First-principles data

Compound	Space group	Case	Theory	Remark	Result
MgZr<sub>2</sub>Ti	P4/mmm	-	SOGGA	-	N(E) within ~0.2 eV of E<sub>F</sub> 0.947 states/eV per atom
ordered In<sub>0.5</sub>Al<sub>0.5</sub>Se	C2/c	(001) facet, film thickness 22.1 Å	DFT (LDA)	doubtful: it includes the strain energy of another functional's geometry	specific surface energy 0.5 J/m²
TiVO<sub>4</sub>	Pmma	(100) facet, film thickness 5.7 Å	DFT-HSE06	-	magnetic moment per atom 0.2 μ_B/atom
Yb<sub>4</sub>Os<sub>7</sub>Ge<sub>6</sub>	Im-3m	-	DFT-r2SCAN	doubtful	N(E) within ~0.4 eV of E<sub>F</sub> 1.666 states/eV per atom